{"formula": "CoCl3", "case": "neutral Cl-on-Co antisite in a sheet, 32-atom cell", "xc": "GGA-PBEsol", "geometric thickness (center to center of the outermost atoms) [Å]": 3.562, "average outward displacement of the defect's nearest neighbors [Å]": 0.333, "maximum host-atom displacement [Å]": 0.698}
{"formula": "BiSeBr", "case": "neutral Bi vacancy in a sheet, 36-atom cell", "xc": "HSE", "geometric thickness (center to center of the outermost atoms) [Å]": 3.695, "average outward displacement of the defect's nearest neighbors [Å]": 0.107, "maximum host-atom displacement [Å]": 0.628}
{"formula": "VOF₃ (vanadyl trifluoride)", "case": "neutral vacant oxygen site (Va_O) in a sheet, 40-site supercell", "xc": "HSE", "geometric thickness (center to center of the outermost atoms) [Å]": 4.668, "average outward displacement of the defect's nearest neighbors [Å]": 0.549, "maximum host-atom displacement [Å]": 1.317}
{"formula": "NbS₂H", "sg": "R3m, rhombohedral", "case": "sheet, 1L nanosheet", "xc": "HSE06+D3", "geometric thickness (center to center of the outermost atoms) [Å]": 3.244, "cell parameter a [Å]": 3.299}
{"formula": "ordered HfS₁.₇₅Se₀.₂₅", "case": "neutral vacant sulfur site (VS) (site 2 of 7) in a sheet, 36-site supercell", "xc": "GGA-PBEsol", "geometric thickness (center to center of the outermost atoms) [Å]": 3.301, "average outward displacement of the defect's nearest neighbors [Å]": 0.368, "maximum host-atom displacement [Å]": 0.390}
{"formula": "In2TeSe", "case": "neutral Te-on-Se antisite in a sheet, 36-atom cell", "xc": "r²SCAN", "geometric thickness (center to center of the outermost atoms) [Å]": 5.701, "average outward displacement of the defect's nearest neighbors [Å]": 0.053, "maximum host-atom displacement [Å]": 0.072}
{"formula": "Cu₂SnCl₆", "case": "neutral vacant copper site (VCu) in a sheet, 36-site supercell", "xc": "r²SCAN", "geometric thickness (center to center of the outermost atoms) [Å]": 3.330, "average outward displacement of the defect's nearest neighbors [Å]": 0.156, "maximum host-atom displacement [Å]": 0.699}
{"formula": "ordered HfS₁.₅Se₀.₅", "case": "neutral vacant hafnium site (VHf) (next to 3 S and 3 Se) in a sheet, 36-site supercell", "xc": "r²SCAN", "geometric thickness (center to center of the outermost atoms) [Å]": 3.409, "average outward displacement of the defect's nearest neighbors [Å]": 0.170, "maximum host-atom displacement [Å]": 0.938}
{"formula": "Zr₂PdH₂", "case": "(100) film, around 8 angstroms thick, outermost hydrogen swapped out for fluorine", "xc": "GGA-PBEsol", "geometric thickness (center to center of the outermost atoms) [Å]": 7.205, "minimum distance d_min from a substitution site to any atom in the rest of the slab [Å]": 2.267}
{"formula": "ordered NiSe₀.₅S₁.₅", "case": "neutral vacant selenium site (VSe) in a sheet, 36-site supercell", "xc": "HSE", "geometric thickness (center to center of the outermost atoms) [Å]": 2.734, "average outward displacement of the defect's nearest neighbors [Å]": 0.015, "maximum host-atom displacement [Å]": 0.082}
{"formula": "LuH2Br", "case": "neutral H vacancy (10-fold site) in a sheet, 32-atom cell", "xc": "r²SCAN", "geometric thickness (center to center of the outermost atoms) [Å]": 6.955, "average outward displacement of the defect's nearest neighbors [Å]": -0.037, "maximum host-atom displacement [Å]": 0.095}
{"formula": "MgCd₂Cl₆", "case": "neutral vacant chlorine site (VCl) (next to 1 Cd and 2 Mg) in a sheet, 27-site supercell", "xc": "HSE", "geometric thickness (center to center of the outermost atoms) [Å]": 3.089, "average outward displacement of the defect's nearest neighbors [Å]": 0.031, "maximum host-atom displacement [Å]": 0.659}